DFT results

| Formula | Case | Method | Remark | Quadrupole coupling C_Q of ²H [MHz] | Field-gradient asymmetry η |
|---|---|---|---|---|---|
| amorphous InGaZnO4 of low density (4.75 g/cm³) | H atom (of a hydroxyl; nearest O at 0.975 and 2.32 Å; its O has Zn at 2.08 Å (which has 4 O), In at 2.20 Å (5 O), In at 2.21 Å (6 O)) at interstitial H (charge -1; as a hydroxyl; nearest metals In at 2.5 Å, Zn at 2.5 Å, In at 2.8 Å, Ga at 2.9 Å and In at 3.0 Å) | HSE06 on r2SCAN geometries | such values missed their lab check, which had only other elements; a learned potential made the glass; metals trap two of the electrons, and in HSE06 such forms are almost never as stable as charge +1 | 0.271 | 0.03 |